formula & symmetry & case & functional & remark & result \\
\hline
zinc-blende InP & F-43m & Sn on In's site next to a vacancy of P, in its lowest form at each charge & DD-r2SCAN & - & ΔV_rel (q = +2, EF = EV) 6.6 Å³; defect relaxation volume in charge state +2 at EF = E_CBM 34.7 Å³; rate of change of the formation energy with equibiaxial tensile strain in (001), charge +2, Fermi level at the top of the valence band -27 meV/%; rate of change of the formation energy with uniaxial-stress tensile strain along [110], q = +2, Fermi energy at the valence band edge, lowest value over orientations -14 meV/%; formation energy change per unit tensile strain under [110] uniaxial stress, highest value over orientations, q = +2, EF at the valence band maximum -12 meV/% \\
alpha-Al2O3 & R-3c, #167 & zirconium replacing aluminum neighboring zirconium replacing aluminum, lowest-energy configuration for each charge state & r²SCAN & the spin is unsure; not checked against measurements & V_rel (q = 0) 23.4 Å³; rate of change of formation energy with (001) in-plane biaxial tensile strain at charge 0 -729 meV/%; dE_f/dε (uniaxial stress ∥ [100], tensile ε > 0, q = 0) -257 meV/% \\
monoclinic HfO2 & P21/c & Nb on Hf's site next to a vacancy of O, in its lowest form at each charge & HSE & not checked against measurements & V_rel (q = 0) -2.9 Å³ \\
rutile GeO2 & P42/mnm, #136 & vacant oxygen site neighboring silicon replacing germanium, lowest-energy configuration for each charge state & DD-r2SCAN & not checked against measurements & V_rel (q = 0) -1.3 Å³; rate of change of formation energy with (001) in-plane biaxial tensile strain at charge 0 -130 meV/%; dE_f/dε (uniaxial stress ∥ [100], tensile ε > 0, q = 0) -34 meV/% \\
AlN & - & lithium replacing aluminum neighboring lithium replacing aluminum, lowest-energy configuration for each charge state & HSE & the spin is unsure; not checked against measurements & ΔV_rel (q = -1, EF = EV) 9.0 Å³; defect relaxation volume in charge state -1 at EF = E_CBM 2.0 Å³; rate of change of the formation energy with equibiaxial tensile strain in (001), charge -1, Fermi level at the top of the valence band -246 meV/%; rate of change of the formation energy with uniaxial-stress tensile strain along [100], q = -1, Fermi energy at the valence band edge, lowest value over orientations -148 meV/%; formation energy change per unit tensile strain under [100] uniaxial stress, highest value over orientations, q = -1, EF at the valence band maximum 27 meV/% \\
4H-SiC & - & beryllium replacing silicon neighboring boron replacing carbon, lowest-energy configuration for each charge state & HSE & not checked against measurements & ΔV_rel (q = -2, EF = EV) 4.1 Å³; defect relaxation volume in charge state -2 at EF = E_CBM 3.4 Å³; rate of change of the formation energy with equibiaxial tensile strain in (001), charge -2, Fermi level at the top of the valence band -25 meV/%; rate of change of the formation energy with uniaxial-stress tensile strain along [100], q = -2, Fermi energy at the valence band edge, lowest value over orientations -39 meV/%; formation energy change per unit tensile strain under [100] uniaxial stress, highest value over orientations, q = -2, EF at the valence band maximum 4 meV/% \\
monoclinic Ga2O3 & - & vacant gallium site neighboring zirconium replacing gallium, lowest-energy configuration for each charge state & r²SCAN & not checked against measurements & V_rel (q = 0) 4.6 Å³ \\
GaAs & - & molybdenum interstitial defect, lowest-energy configuration for each charge state & HSE & - & ΔV_rel (q = +1, EF = EV) 8.5 Å³; defect relaxation volume in charge state +1 at EF = E_CBM 27.3 Å³; rate of change of the formation energy with equibiaxial tensile strain in (001), charge +1, Fermi level at the top of the valence band -44 meV/%; rate of change of the formation energy with uniaxial-stress tensile strain along [110], q = +1, Fermi energy at the valence band edge, lowest value over orientations -28 meV/%; formation energy change per unit tensile strain under [110] uniaxial stress, highest value over orientations, q = +1, EF at the valence band maximum -15 meV/% \\